First-principles data

According to DFT-r2SCAN, a neutral Mo vacancy in MoB in I41/amd (Mo-rich) has a formation energy of 2.34 eV. According to r2SCAN+rVV10, a neutral missing C atom in triclinic C₂₀H₂₄CuN₁₈O₈ in P1̄, no. 2 (site 2i at 0.42 0.74 0.35, C-rich) has a formation energy of 0.13 eV. According to DFT-r2SCAN, a neutral O vacancy in Ba3Ti3O6(BO3)2 in P-62m (site 3f at 0.74 0 0, O-rich) has a formation energy of 4.37 eV. At the DFT-r2SCAN level, a neutral Be vacancy in BeGeP2 in I-42d (Be-rich) shows a formation energy of 3.69 eV. At the DFT-r2SCAN level, a neutral missing O atom in cubic Ag₃PO₄ (O-rich) shows a formation energy of 3.29 eV. According to DFT-r2SCAN, a neutral missing vanadium atom in trigonal BaTiV₂O₈ in P3̄m1, no. 164 (V-rich) has a formation energy of 11.75 eV. According to DFT-r2SCAN, a neutral missing Ru atom in orthorhombic RuAl₆ in Cmcm, no. 63 (Ru-rich) has a formation energy of 3.94 eV. According to DFT-r2SCAN, a neutral Ag vacancy in Na4Ag2BiP in Amm2 (Ag-rich) has a formation energy of 1.13 eV. According to r2SCAN+U, a neutral O vacancy in Sr2MnO4 in I4/mmm (site 4c at 0 0.5 0, O-rich) has a formation energy of 2.38 eV. According to r2SCAN+U, a neutral missing Y atom in cubic Y₂V₂O₇ in Fd3̄m, no. 227 (Y-rich) has a formation energy of 8.26 eV. According to DFT-r2SCAN, a neutral missing O atom in double perovskite Ba₂MgUO₆ (O-rich) has a formation energy of 4.69 eV. According to DFT-r2SCAN, a neutral missing vanadium atom in tetragonal VPd₆Cu in P4/mmm, no. 123 (V-rich) has a formation energy of 2.56 eV. According to DFT-r2SCAN, a neutral missing C atom in trigonal Hf₂ZrC₃ in P3̄m1, no. 164 (site 2d at 1/3 2/3 0.83, C-rich) has a formation energy of 1.22 eV. At the DFT-r2SCAN level, a neutral missing Pd atom in cubic YPd₃S₄ in Pm3̄n, no. 223 (Pd-rich) shows a formation energy of 0.67 eV. At the DFT-r2SCAN level, a neutral missing F atom in rhombohedral MgRhF₆ in R3̄, no. 148 (F-rich) shows a formation energy of 3.21 eV. At the DFT-r2SCAN level, a neutral missing Li atom in M-LiTa₃O₈ (Li-rich) shows a formation energy of 5.90 eV. According to r2SCAN+rVV10, a neutral Ca vacancy in CaB2O(OH)6·2H2O in P-1 (Ca-rich) has a formation energy of 10.78 eV. According to DFT-r2SCAN, a neutral missing Cu atom in triclinic CuB₂S₄O₁₆ in P1̄, no. 2 (Cu-rich) has a formation energy of 5.04 eV. At the DFT-r2SCAN level, a neutral Cu vacancy in Zr2Cu2In in P42/mnm (Cu-rich) shows a formation energy of 1.28 eV. According to DFT-r2SCAN, a neutral missing O atom in cubic Bi₁₂SnO₂₀ in I23, no. 197 (site 8c at 0.39 0.39 0.39, O-rich) has a formation energy of 2.56 eV. According to DFT-r2SCAN, a neutral missing Cr atom in orthorhombic NbCrP in Pnma, no. 62 (Cr-rich) has a formation energy of 1.00 eV. According to DFT-r2SCAN, a neutral Mg vacancy in Sm4Mg3Co2 in P2/m (site 1b at 0 0.5 0, Mg-rich) has a formation energy of 1.19 eV. At the DFT-r2SCAN level, a neutral missing K atom in rhombohedral KSb(PO₄)₂ in R3̄, no. 148 (K-rich) shows a formation energy of 6.69 eV. At the DFT-r2SCAN level, a neutral missing Ag atom in tetragonal AgGaS₂ (Ag-rich) shows a formation energy of 1.03 eV.